r²SCAN+rVV10 gives YZn2AlSi (Imm2) a DOS near E_F (about ±0.2 eV) of 0.310 states/eV per atom.
HSE06 hybrid DFT gives GaAlBAs3 (Imm2) a lowest optical-branch frequency at the BZ center (negative for an imaginary mode) of 84.33 cm⁻¹.
HISS predicts that SrCaSb4 (P-1) (-1% biaxial strain in the (001) plane) has an E_strain of 1.741 meV/atom and an average of the two in-plane principal stresses (tension taken as positive) of -0.891 GPa.
r2SCAN meta-GGA gives BaFBr (Pnma, No. 62) (remark: without LO-TO splitting) a highest-frequency Γ mode without LO–TO splitting of 271 cm⁻¹.
B3LYP gives AlGaO2 (Cc) (remark: doubtful: it includes the strain energy of another functional's geometry) a GaO–AlO mixing energy (Imm2 endmembers as reference) of -62.19 meV/atom.
LAK gives Ga2YLa (Amm2, No. 38) a formation energy per atom of -0.71 eV atom⁻¹.
SCAN+rVV10 gives Be2SeS (Imma) a hole effective mass m_h* harmonically averaged over directions of 0.659 m0 and a BeSe–BeS mixing energy (P4/nmm endmembers as reference) of 1.411 meV/atom.
DFT (PBEsol) predicts that La3Tl3Se2STe3 (Cm) has an ε(0) of 20.2.
DFT (PBEsol) gives MoB4 (P63/mmc) a V/N of 8.1 Å^3/atom.
PET-OMat-S (machine-learned potential) gives Ag2CuIn (Pmmm) (remark: doubtful) a lowest optical-branch frequency at the BZ center (negative for an imaginary mode) of 66.96 cm⁻¹.
r2SCAN meta-GGA gives Rb2ZrF4Cl2 (C2/m) (on the lattice of Rb2TiF4Cl2) a lowest optical-branch frequency at the BZ center (negative for an imaginary mode) of 17.41 cm⁻¹, an ε_∞ (isotropic average) of 2.417 and a static refractive index n(0) averaged over directions of 1.555.
BEEF-vdW predicts that Cu2ZnCl4 (I-42m, No. 121) (under 16 GPa pressure) has a V/N of 17.1 Å^3/atom.
DFT-LDA predicts that Ga2GeTe (I-42d, No. 122) has a bulk elastic modulus of 56 GPa.
v2-sregTM predicts that MoY6O12 (R-3, No. 148) (shear strain of +4.5% between the [11-20] and [1-100] directions) has a calculated smallest direct gap of 2.494 eV.
r2SCAN meta-GGA gives Al4Cu3Ag (Cmmm, No. 65) a DOS near E_F (about ±0.2 eV) of 0.234 states/eV per atom.
r2SCAN meta-GGA gives TiS (P-6m2, No. 187) (shear strain of +0.75% between the [1-100] and [0001] directions) a lowest optical-branch frequency at the BZ center (negative for an imaginary mode) of 321.9 cm⁻¹.
PET-OMat-S (machine-learned potential) predicts that HfNb5 (C2/m, No. 12) (under uniaxial strain of -1.5% in the [100] direction, other dimensions fixed) has a lowest optical-branch frequency at the BZ center (negative for an imaginary mode) of 95.30 cm⁻¹.
MACE-MPA-0 (machine-learned potential) gives Cu3CoTi4 (P4mm, No. 99) a formation energy per atom of -0.14 eV atom⁻¹.
r²SCAN+SOC predicts that ordered Sr0.5Ca0.5AuP (Imm2, No. 44) has a SrAuP–CaAuP mixing energy (P63/mmc endmembers as reference) of 10.25 meV/atom.
PET-OMat-S (machine-learned potential) predicts that Cu3Rh2Mo3 (P-4m2, No. 115) has a V/N of 14.0 Å^3/atom.
r2SCAN meta-GGA gives ordered Zn0.25Hg0.75Se (R3m, No. 160) a lowest optical-branch frequency at the BZ center (negative for an imaginary mode) of 17.25 cm⁻¹.
rMS-RPBEl predicts that PdNiLaAs2 (I-4m2, No. 119) (+0.5% equibiaxial strain in (110)) has a V/N of 18.4 Å^3/atom.
AM05 predicts that Al4V3 (Immm, No. 71) (remark: doubtful: it includes the strain energy of another functional's geometry) has a formation energy per atom of -0.11 eV atom⁻¹.
CHGNet 0.3.0 (machine-learned potential) gives NbTiPb2O6 (P4/mmm, No. 123) (+1% equibiaxial strain in (001)) an E_strain of 2.402 meV/atom and an average of the two in-plane principal stresses (tension taken as positive) of 2.682 GPa.